Calculated properties

HSE06 predicts that orthorhombic BaSi2 (uniaxially strained by -3% along [010]) has a calculated band gap of 1.4 eV. In the lab, unstrained BaSi2 (orthorhombic, BaSi2 type, Pnma) shows a band gap of 1.3 eV (300 K, indirect; one of two listed values). HSE06 gives tetragonal AgCu2PS4 [I-42m, #121] a volume of 19 Å³/atom.